DFT results

| crystal | case | theory | remark | mean length of the stretching bonds [Å] |
|---|---|---|---|---|
| amorphous SiO$_2$ with 4.1 OH/nm² | band of the O-H stretch of hydrogen-bonded OH bonded to Si (the lower in wavenumber of 2 such; one mode per cell) at the reacting site before the step O-H* + (O)2Hf(C5H5)(NMe2)* → (O)3Hf(C5H5)* + HNMe2 (earlier: HfCp(NMe2)3 binds at O-H and loses NMe2 as HNMe2, then the grafted group loses NMe2 as HNMe2 to another O-H), in-plane cell area of 1.5 nm² | PBEsol | one small patch, and a learned potential made the glass | 1.003 |